Within HSE06 ΔSCF on r²SCAN+rVV10 geometries, an O atom (bonded to Mo; accepting an H bond from N; one of 2 alike) of intact adsorbed MoO2Cl2 on (3NH2 + NH3)/AlN(0001) with one adsorbate on each top-layer Al (adsorbate coverage of 1.00 per nm²) (remark: not checked against measurements; the slab has an unscreened polarization field; less sure, as electrons probably drifted into a level that the hole pulls down) is found to have an O 1s core-electron binding energy shift (ΔCEBE) relative to O bound to Mo in an isolated MoO2Cl2 molecule of -3.09 eV.
Within r²SCAN+rVV10, monoclinic (P21/c) ZrO2 with Sr on 3.12% of the cation sites and Ta on 6.25% of the cation sites (stress-free, one quasi-random Zr29Ta2SrO64 cell) is found to have a mass per unit volume of 6.095 g/cm3 and an effective polar phonon frequency of 341 cm^-1.
Within DFT (PBEsol), a 5-atom Cu cluster on bare Si0.5Ge0.5(100), with buckled dimers (p(2×2)) (lowest form found, unreacted with the surface) (remark: the same calculation in r2SCAN+rVV10 missed its lab check; an atom lies within the surface; rests on an intact structure that is metastable against reacting with the surface) is found to have an energy per atom to break the cluster up completely into isolated adatoms on the surface of 0.56 eV, an E_(N−1) + E_1 − E_N (adsorbed clusters and isolated adatom) of 0.69 eV, an energy per atom relative to the bulk metal of 0.60 eV, a cohesive energy per atom of the adsorbed cluster, including its bonding to the surface, vs. free atoms (positive = bound) of 3.48 eV and an energy required to break up into separate 3- and 2-atom clusters on the surface of 0.69 eV.
Within transition-state theory on rev-vdW-DF2//r²SCAN+rVV10, the reaction PhPO3H2 → C6H6O3P* + H* (by O-H scission; PhPO3H2 = phenylphosphonic acid) on amorphous Al2O3 film surface with an areal OH density of 7.2/nm² (1.11 nm² slab cell, gas phase at 10 Pa) (remark: this method missed its lab check on sticking probabilities; a lower path may exist; includes a surface proton's move; one patch of a glass that a learned potential made; other bonds change too; the slab has a lower form; with estimated vibrations) is found to have a base-10 logarithm of the unimolecular rate constant from the adsorbed state in s⁻¹ at 250 °C of 5.5.
The reaction O-H* + MoO2Cl2 → O-MoO2Cl* + HCl at a full inhibitor layer of (dimethylamino)trimethylsilane (bound by SiMe3(NMe2) + H* → SiC3H9* + C2H7N; 2.5 per nm²), less one molecule per cell, on amorphous Si2N2O substrate exposing 1.7 NH2, 3.4 OH and 3.4 NH sites per square nanometer (A = 1.18 nm² per cell) was studied in r²SCAN+rVV10 (remark: one patch of a glass that a learned potential made; the slab has a lower form), where its length of the reacting Mo–O bond in the transition-state structure equals 2.11 Å, its length of the reacting O–H bond in the transition-state structure equals 1.22 Å, its length of the reacting Mo–Cl bond in the transition-state structure equals 2.42 Å, its length of the reacting H–Cl bond in the transition-state structure equals 2.66 Å and its length of the reacting H–N bond in the transition-state structure equals 1.33 Å.
Within PBE0-D3(BJ)/SMD//B3LYP-D4, the aqueous oxidation of the Si-Si bond of SiH(GeH3)2-SiH3 (a cluster model of SiGe) by peracetic acid (extra explicit H2O: 3, etchant: 1 mol/L, mechanism: one-step oxidation) (remark: this method missed its lab check; the change with temperature is unreliable) is found to have a log10 of the per-bond transition state theory rate in s⁻¹ at 80 °C in 1 M etchant of -3.8.
The tin-vacancy pair (Sn_Hf–Vac_O) in m-HfO2 (q = 0, 3-fold coordinated O site, host O–Hf bond lengths 2.04–2.14 Å) was studied in r2SCAN meta-GGA, where its net atomic charge from Bader analysis for one Hf atom 4.0 Å from the center of the defect equals 2.65 e, its net atomic charge from Bader analysis for one Hf atom 4.3 Å from the center of the defect equals 2.65 e and its net atomic charge from Bader analysis for one O atom 4.9 Å from the center of the defect equals -1.34 e.
Within r²SCAN+rVV10, polar orthorhombic HfO2 doped with 6.25% Sc (cation-site basis) with both compensating (1.56%) and uncompensated (3.12%) vacancies on the O sites (all stresses relaxed to zero, one SQS model Hf30Sc2O61, homogeneous (not domain-wall) switching with polar and spacer layers swapped) (remark: not checked against measurements; a structure wasn't relaxed in its final electronic state) is found to have a ΔE between final and initial polarization states, E_final − E_initial, with dopants kept on their original sites of 22.0 meV per formula unit.
orthorhombic intermetallic LuPtGa [Pnma, no. 62] (r²SCAN geometry, b < a < c setting) was studied in DFT (PBEsol), where its areal ballistic conductance for transport normal to the (001) plane equals 0.394 ×10¹⁵ S/m², its areal ballistic conductance for transport normal to the (100) plane equals 0.603 ×10¹⁵ S/m², its areal ballistic conductance for transport normal to the (010) plane equals 0.540 ×10¹⁵ S/m², its areal ballistic conductance for transport normal to the (110) plane equals 0.585 ×10¹⁵ S/m², its areal ballistic conductance for transport normal to the (101) plane equals 0.548 ×10¹⁵ S/m² and its areal ballistic conductance for transport normal to the (011) plane equals 0.510 ×10¹⁵ S/m².
The reaction Si-N + NH3 → Si-NH2 + H-N of one molecule with one Si-N bond in a-Si3N4 (breaking one 1.65 Å bond picked so that both TS and product lie low in energy, where the target Si has 4 bonds to N and the outgoing N has 3 to Si, the breaking one meeting the others at 118° and 132°) was studied in r²SCAN on r²SCAN+rVV10 geometries (remark: not checked against measurements; a learned potential made the glass), where its relative energy ΔE of the reactant complex (free gas + empty glass = 0) equals -0.39 eV.
A surface Ga atom (bonded to 3 O; 2.5 Å below the adsorbate-free surface's top heavy atom) beside reacted Si2H6 (split into H3OSi (with O from the slab, with no bond to the surface) and SiH3 (on O)) on bare a-InGaZnO4 (adsorbate coverage of 0.86 per nm²) was studied in HSE06 ΔSCF on r²SCAN+rVV10 geometries (remark: its lab check passed, but had no case like this; one small patch, and a learned potential made the glass; other products may be lower), where its Ga 2p3/2 chemical shift referenced to the substrate's own Ga 2p3/2 line equals -0.17 eV.
Within r²SCAN+rVV10, initially bare Ru(0001), after adsorbing 11.9 O per nm² (0.76 nm² cell) (remark: from a provisional projection) is found to have a baseline mean ICOHP per surviving Ru–Ru back bond, prior to modification, surface Ru that goes on to bond 2 added O of -1.57 eV and an avg. ICOHP (Ru–Ru back bonds, intact), after modification, surface Ru bound to 2 added O of -1.30 eV.